DFT results

In₃GaTeS₃ (Pm), neutral antisite S on the Te sublattice (S_{Te}), 32-atom supercell; r2SCAN meta-GGA; avg. 1NN radial relaxation around the defect (+ outward, − inward): -0.090 Å; maximum host-atom displacement Δr_max: 0.284 Å
V₂W (P6₃/mmc), neutral vacancy on the vanadium sublattice (v_{V}) (site 2 of 2), 36-atom supercell; r2SCAN meta-GGA; avg. 1NN radial relaxation around the defect (+ outward, − inward): -0.154 Å; maximum host-atom displacement Δr_max: 0.226 Å
Mn₂Cr₃FeO₈ (R3̄m), neutral vacancy on the Mn sublattice (V_{Mn}), 28-atom supercell; r2SCAN meta-GGA; avg. 1NN radial relaxation around the defect (+ outward, − inward): 0.088 Å; maximum host-atom displacement Δr_max: 0.115 Å
In4BSb5 (Cm), neutral Sb vacancy (next to 4 In), 30-atom cell; r2SCAN meta-GGA; avg. 1NN radial relaxation around the defect (+ outward, − inward): -0.385 Å; maximum host-atom displacement Δr_max: 0.880 Å
SrGa6 (P4/mmm), neutral Ga vacancy (5-fold site), 28-atom cell; GGA-PBEsol; avg. 1NN radial relaxation around the defect (+ outward, − inward): -0.244 Å; maximum host-atom displacement Δr_max: 0.249 Å
PdAu (C2/m), neutral vacancy on the Au sublattice (V_{Au}), 36-atom supercell; r2SCAN meta-GGA; avg. 1NN radial relaxation around the defect (+ outward, − inward): -0.049 Å; maximum host-atom displacement Δr_max: 0.072 Å
Sr₂Pt₃PdAl₄ (P4̄m2), neutral antisite Pt on the Al sublattice (Pt_{Al}) (site 1 of 3), 30-atom supercell; r2SCAN meta-GGA; avg. 1NN radial relaxation around the defect (+ outward, − inward): 0.129 Å; maximum host-atom displacement Δr_max: 0.133 Å
HfZr₂Cu (P4/mmm), neutral antisite Zr on the Cu sublattice (Zr_{Cu}), 32-atom supercell; r2SCAN meta-GGA; avg. 1NN radial relaxation around the defect (+ outward, − inward): 0.055 Å; maximum host-atom displacement Δr_max: 0.078 Å
Al₆PAs₅ (C222), neutral vacancy on the As sublattice (V_{As}) (site 3 of 3), 48-atom supercell; HSE06 hybrid DFT; avg. 1NN radial relaxation around the defect (+ outward, − inward): -0.268 Å; maximum host-atom displacement Δr_max: 0.346 Å
WRuCu₂Al₆ (Amm2), neutral antisite Ru on the Al sublattice (Ru_{Al}) (site 3 of 6), 30-atom supercell; r2SCAN meta-GGA; avg. 1NN radial relaxation around the defect (+ outward, − inward): -0.007 Å; maximum host-atom displacement Δr_max: 0.224 Å
Sc₃Cu₇Zn₂ (C2/m), neutral vacancy on the Sc sublattice (V_{Sc}) (16-fold site), 36-atom supercell; r2SCAN meta-GGA; avg. 1NN radial relaxation around the defect (+ outward, − inward): -0.040 Å; maximum host-atom displacement Δr_max: 0.380 Å
Na2GeHfSe4 (P2/m), neutral Hf-on-Na antisite (site 1 of 2), 32-atom cell; r2SCAN meta-GGA; avg. 1NN radial relaxation around the defect (+ outward, − inward): -0.197 Å; maximum host-atom displacement Δr_max: 0.259 Å